Computed values

Q: What does r2SCAN + spin-orbit coupling give for electrons in WMo2Se2S4 (P3m1) (remark: The undoped crystal's own electrons and holes change the coefficient by 10 μV/K or more up to 10¹⁹ per cm³ at 900 K, and the second set's often at heavier doping and lower temperature too. Those values hang on the gap, and on giving electrons and holes the same relaxation time. r2SCAN usually makes a gap too narrow. HSE06 gives these bands a gap of 1.08 eV)?
A: The maximum S²σ/τ at 300 K is 6.8 ×10¹⁰ W/(m K² s), the maximum S²σ/τ at 600 K is 17 ×10¹⁰ W/(m K² s) and the maximum S²σ/τ at 900 K is 27 ×10¹⁰ W/(m K² s).

Task: estimate the r2SCAN + spin-orbit coupling result for electron transport in Li2Nb4O11 (C2/c).
Answer: maximum S²σ/τ at 900 K 26 ×10¹⁰ W/(m K² s)